{"compound": "(010) CuF4Pb surface", "space_group": "No. 12", "system": "8.6 Å thick", "method": "PBEsol", "largest single-site spin moment (m_max) [μB]": 0.685}
{"compound": "CaCl2O2Pb2", "space_group": "No. 12", "system": "2D slab, 1L", "method": "vdW-DF2", "CBM depth below vacuum [eV]": 3.26}
{"compound": "(10-10) HgS2Sn surface", "space_group": "No. 164", "system": "12.6 Å thick", "method": "PBEsol", "remark": "doubtful", "work function [eV]": 5.22}
{"compound": "CdSn3Se4", "space_group": "R-3m", "system": "(10-10) surface, 6.0 Å film", "method": "HSE06", "CBM depth below vacuum [eV]": 4.57}
{"compound": "Be2SSe4Zn3", "space_group": "No. 119", "system": "phosphorus dopant on a sulfur site, 1/5 substitution", "method": "HISS", "calculated largest energy gap near the Fermi level [eV]": 2.008, "calculated energy of the lowest unoccupied state relative to the highest occupied state [eV]": 1.095, "total spin magnetic moment of the cell [μB]": 1, "largest single-site spin moment (m_max) [μB]": 0.371}
{"compound": "AlIn7Sb8", "space_group": "No. 38", "system": "neutral vacancy on the antimony sublattice (site 4 of 4), vs. pure elements, 32 atoms/cell", "method": "PBEsol", "formation enthalpy [eV]": 2.57}
{"compound": "Pt4Si4Ti3", "space_group": "No. 12", "system": "neutral vacancy on the titanium sublattice (14-fold site), vs. pure elements, 33 atoms/cell", "method": "vdW-DF3-opt2", "remark": "doubtful: it includes the strain energy of another functional's geometry", "formation enthalpy [eV]": 1.72}
{"compound": "MgY2GeO6", "space_group": "R-3", "system": "neutral Ge-on-Mg antisite, 40-atom cell", "method": "HSE06", "calculated largest energy gap near the Fermi level [eV]": 3.777, "calculated energy of the lowest unoccupied state relative to the highest occupied state [eV]": 3.777}
{"compound": "(10-10) SiTi2 surface", "space_group": "No. 194", "system": "15.2 Å thick", "method": "LDA", "work function [eV]": 4.10}
{"compound": "Au2Pt3", "space_group": "No. 164", "system": "neutral carbon interstitial, cell size N_atoms = 35", "method": "BLYP", "near-Fermi-level density of states (DOS, window half-width ≈ 0.4 eV) [states/eV per atom]": 0.757}
{"compound": "(11-20) Co3FeNi3 surface", "space_group": "No. 160", "system": "4.9 Å thick", "method": "r2SCAN", "magnetic moment per atom [Bohr magnetons per atom]": 1.61}
{"compound": "Si5Sn", "space_group": "No. 36", "system": "neutral tin self-interstitial, cell size N_atoms = 36", "method": "r2SCAN", "maximum host-atom displacement [Å]": 0.102}
{"compound": "(110) HLiTe surface", "space_group": "No. 26", "system": "3.7 Å thick", "method": "HSE06", "ionization energy [eV]": 5.88}
{"compound": "AlB2-type magnesium diboride", "method": "BLYP", "near-Fermi-level density of states (DOS, window half-width ≈ 0.4 eV) [states/eV per atom]": 0.232}
{"compound": "MnPd4Cu3", "space_group": "P4/mmm", "system": "Ni substituting for Cu (site 2 of 3), 1 in 12", "method": "MACE-MPA-0 (machine-learned potential)", "remark": "not the ground state", "energy of substitution [eV]": 0.44}
{"compound": "15R-silicon carbide", "system": "sulfur dopant on a carbon site (site 2 of 5), 1/35 substitution", "experiment": "undoped SiC (15R, R3m): band gap = 3.0 eV (indirect)", "method": "GFN1-xTB (tight binding)", "calculated largest energy gap near the Fermi level [eV]": 2.239, "calculated energy of the lowest unoccupied state relative to the highest occupied state [eV]": 0.000}
{"compound": "Ag6AuCu3", "space_group": "No. 5", "method": "r2SCAN", "calculated bandgap [eV]": 0.00}
{"compound": "CoNi3", "space_group": "R-3m", "system": "(10-10) surface, 4.2 Å film", "method": "HSE06", "calculated bandgap [eV]": 0.00}
{"compound": "HfRhAs", "space_group": "Pnma", "system": "Si substituting for As, 1 in 8", "method": "PET-OMat-S (machine-learned potential)", "energy of substitution [eV]": -0.64}
{"compound": "AgAu2BiCa4", "space_group": "No. 166", "method": "PBEsol", "mean atomic volume [Å³ per atom]": 25.2}
{"compound": "(110) Ga2MnPd3 surface", "space_group": "No. 123", "system": "4.4 Å thick", "method": "r2SCAN", "remark": "doubtful", "degree of spin polarisation around E_F [%]": 13.79}
{"compound": "CaLa2NSb", "space_group": "No. 123", "system": "neutral vacancy on the lanthanum sublattice, cell size N_atoms = 30", "method": "HSE06", "near-Fermi-level density of states (DOS, window half-width ≈ 0.4 eV) [states/eV per atom]": 0.448}
{"compound": "Fe5GeMn6", "space_group": "No. 65", "method": "optPBE-vdW", "magnetic moment per atom [Bohr magnetons per atom]": 1.40}
{"compound": "Hg6SSe5", "space_group": "No. 1", "system": "bromine dopant on a selenium site (site 5 of 5), 1/10 substitution", "method": "HSE06", "remark": "doubtful: it includes the strain energy of another functional's geometry", "energy of substitution [eV]": -0.07}